Computed values

## AgSe2Tl (R3m, No. 160)
vdW-DF-cx results
DOS near EF (about ±0.2 eV): 0.287 states/eV per atom
mean carrier speed at the Fermi energy: 3.231 10⁵ m/s